Formula  Space group  Case  Functional  Surface energy [J/m2]
(112̄0) SrAl₂As₂ surface  P6₃/mmc, #194  d_slab = 4.0 Å  MACE-MPA-0 (machine-learned potential)  0.56